According to r²SCAN+rVV10, CsSe4 [Pbcm] has an E_f of -0.53 eV atom⁻¹.